{"compound": "1T-nickel ditelluride", "system": "(0001) surface plane", "method": "RPBE", "RPBE E_ad(OH) [eV]": 1.00, "RPBE E_ad(OOH) [eV]": 4.28, "difference in adsorption energies ΔΔE_ads(OH − OOH) at the RPBE level [eV]": -3.276}
{"compound": "η-MgZn2", "space_group": "P63/mmc", "method": "RPBE", "RPBE E_ad(OH) [eV]": -1.33, "E_ads(Cl) from RPBE [eV]": -1.76, "E_ads(Cl) − E_ads(OH) (RPBE) [eV]": -0.433}
{"compound": "Ta3W4", "space_group": "I4/mmm", "method": "RPBE", "remark": "−1.61 eV on another face", "RPBE E_ad(OH) [eV]": -1.385}
{"compound": "Ti2Ta3W", "space_group": "P-1", "system": "(01-1) surface, slab: large", "method": "RPBE", "RPBE E_ad(OH) [eV]": -1.85}
{"compound": "Pt2Te", "space_group": "P63/mmc", "system": "(11-22) surface", "method": "RPBE", "RPBE E_ad(OH) [eV]": 1.11, "RPBE E_ad(OOH) [eV]": 4.32, "difference in adsorption energies ΔΔE_ads(OH − OOH) at the RPBE level [eV]": -3.21}
{"compound": "La3Pd4Zn4 intermetallic", "space_group": "Immm", "method": "RPBE", "RPBE E_ad(OH) [eV]": -1.48, "E_ads(Cl) − E_ads(OH) (RPBE) [eV]": -0.666}
{"compound": "Sr2Au6Zn3 intermetallic", "space_group": "R-3c", "method": "RPBE", "remark": "−0.50 eV on another face", "RPBE E_ad(OH) [eV]": -0.78}
{"compound": "Dy3Cu6Sn5", "space_group": "Immm", "method": "RPBE", "remark": "−1.49 eV and −1.79 eV on other faces", "RPBE E_ad(OH) [eV]": -1.36}
{"compound": "Ti3Re2In intermetallic", "space_group": "P4/mmm", "system": "(001) surface plane", "method": "RPBE", "RPBE E_ad(OH) [eV]": -1.56, "E_ads(Cl) from RPBE [eV]": -2.20, "E_ads(Cl) − E_ads(OH) (RPBE) [eV]": -0.646}
{"compound": "molybdenum manganese arsenide (MoMnAs2)", "space_group": "Pmn21", "system": "(011) surface plane, slab: large", "method": "RPBE", "RPBE E_ad(OH) [eV]": -0.997}
{"compound": "KPtIn3", "space_group": "Pnma", "system": "(101) surface", "method": "RPBE", "remark": "relaxed again to a volume 12% larger than its try's", "RPBE E_ad(OH) [eV]": -0.77, "RPBE E_ad(CO) [eV]": -0.81, "difference in adsorption energies ΔΔE_ads(OH − CO) at the RPBE level [eV]": 0.05}
{"compound": "L21 SnCuNi2", "system": "(110) surface plane", "method": "RPBE", "RPBE E_ad(OH) [eV]": 0.25, "E_ads(Cl) from RPBE [eV]": -0.79, "E_ads(Cl) − E_ads(OH) (RPBE) [eV]": -1.044}